Computed values

[GGA-PBEsol] hexagonal Zr₆FeGa₂ in P6̄2m, Ge_Ga center, 1/6 substitution: substitution energy E_sub = -0.72 eV
[N12] NbMo2Se4Te2 in Cm, sheet, 2 layers: DOS near E_F (about ±0.2 eV) = 0.600 states/eV per atom
[DFT-LDA] NaCl-type GaTe, Zn_Ga center, 1/27 substitution (remark: doubtful): DOS near E_F (about ±0.4 eV) = 0.441 states/eV per atom
[GGA-PBEsol] monoclinic Y₄RhNi(001) in C2/c, 10.1 Å thick film: surface formation energy = 1.14 J/m^2
[r2SCAN+SOC] rhombohedral HfTi₄C₂N₃ in R3m, Va_Hf× center, cell size N_atoms = 40: DOS near E_F (about ±0.4 eV) = 0.267 states/eV per atom
[AM05] rock-salt KI: incompressibility = 10 GPa [measured: bulk modulus 11.62 GPa (rocksalt, 298 K, isothermal, from compiled elastic constants)]
[r2SCAN+D3(BJ)] tetragonal Cd₇Se₆Te in I4̄m2, Cl_Se center (site 2 of 3), 1/12 substitution (remark: doubtful): total magnetic moment per cell = 0.366 μ_B, largest on-site spin moment = 0.018 μ_B
[r2SCAN meta-GGA] orthorhombic Ag₅Pd₃Al in Imm2: average distance between Ag and its 12 nearest neighbours = 2.847 Å
[HSE06 hybrid DFT] ZnSiO₃ ilmenite(112̄0), 9.5 Å thick film: electron affinity (EA) = 3.47 eV
[GGA-PBEsol] cubic La₇Zr in Fm3̄m, Lu_La center (next to 12 La), 1/28 substitution: DOS near E_F (about ±0.4 eV) = 1.506 states/eV per atom
[evGW@r2SCAN] monoclinic Cd₃Zn₅S₂Te₆ in Cm, Va_S× center (next to 1 Cd and 3 Zn), cell size N_atoms = 32: calculated largest E_g near the Fermi energy = 1.775 eV, calculated HOMO-LUMO gap = 1.775 eV
[MACE-MPA-0+D3(BJ) (machine-learned potential)] CaPS3 in R-3, neutral P-on-S antisite, 40-atom cell, from the pure elements: energy of formation = 2.29 eV
[r2SCAN+SOC] orthorhombic Zr₂Ti₃N₅(010) in Immm, 6.6 Å thick film (remark: doubtful: it includes the strain energy of another functional's geometry): surface formation energy = 1.48 J/m^2
[TM] Mg2SnSiN4 in P2221, neutral Sn vacancy, 32-atom cell: total magnetic moment per cell = 4.001 μ_B, largest on-site spin moment = 0.572 μ_B
[r2SCAN meta-GGA] MgZn2Se2S in Cm: cell length a = 6.947 Å, cell length b = 11.98 Å, unit-cell edge length c = 4.008 Å, density ρ = 4.205 g/cm³, avg. NN distance r_NN = 2.396 Å, average distance between S and its 4 nearest neighbours = 2.391 Å
[PET-OMat-S (machine-learned potential)] orthorhombic LaCu₄Al₈ in Immm, Alᵢ× center, 26-atom supercell, elemental reference states (remark: doubtful: a label or description may not fit the structure that was computed): energy of formation = 2.33 eV
[GGA-PBEsol] orthorhombic SrZrSb₂O₈ in Cmmm: incompressibility = 161 GPa
[GGA-PBEsol] tetragonal Sr₄Zn₈SnGeSi₆ in I4̄2m: formation energy from the elements = -0.33 eV per atom
[r2SCAN+D3(BJ)] trigonal ZnRe₂O₈ in P3̄m1: electron band mass = 2.86 m_e
[r2SCAN meta-GGA] cubic VCo₇ in Fm3̄m, Ta_V center, 1/4 substitution (remark: doubtful): cell length a = 7.081 Å, average bond length at the dopant site (12 nearest neighbors) = 2.551 Å, relative change in volume per atom = 0.811 %
[PBEsol+D3] purple plague (AuAl₂), (311) face, 12.7 Å thick film: WF = 4.56 eV
[PBEsol+D3(BJ)] trigonal HgZn₂STe₂ in P3m1, S_Te× center (next to 3 Hg and 1 Zn), cell size N_atoms = 24: calculated HOMO-LUMO gap = 0.000 eV
[GGA-PBEsol] rhombohedral NbMoCo₄ in R3̄m, Co_Nb× center, cell size N_atoms = 36: average outward relaxation of the first-neighbor shell around the defect = -0.048 Å, maximum atomic displacement in the host lattice = 0.233 Å
[PET-OMat-S (machine-learned potential)] tetragonal FeCoPd₂(100) in I4/mmm, 5.6 Å thick film: surface formation energy = 1.86 J/m^2
[r2SCAN meta-GGA] monoclinic Sb₂CrS₆ in C2/m: total magnetic moment per atom = 0.27 Bohr magnetons per atom
[GGA-PBEsol] orthorhombic VCoGe(100) in Pnma, 14.9 Å thick film: WF = 4.10 eV
[r2SCAN meta-GGA] monoclinic Mg₂ZrO₄(010) in C2/m, 5.0 Å thick film: electron affinity (EA) = 2.92 eV
[WC] Sc4SiPS2, (100) film, about 10 Å thick, with In for the outermost Sc: WF = 4.18 eV
[rev-vdW-DF2] C40 CrSi2 in P6222, Co substituting for Si, 1 in 18 (remark: doubtful: the moment doesn't fit the electron count, so bands are partly filled on this k-mesh): total magnetic moment per cell = 2.858 μ_B, largest on-site spin moment = 0.772 μ_B
[r2SCAN meta-GGA] rhombohedral LaIr₂CoAl₄ in R3̄m, Va_Al× center (4-fold site), cell size N_atoms = 32: DOS near E_F (about ±0.4 eV) = 0.482 states/eV per atom
[DFT-LDA] cubic MgScRh₄ in F4̄3m, Cd_Mg center, 1/4 substitution: DOS near E_F (about ±0.4 eV) = 0.923 states/eV per atom
[r2SCAN meta-GGA] trigonal TaSi₂ in P3₁12, Au_Ta center, 1/9 substitution: cell length a = 4.759 Å, unit-cell edge length c = 6.643 Å, average bond length at the dopant site (10 nearest neighbors) = 2.772 Å, relative change in volume per atom = 0.686 %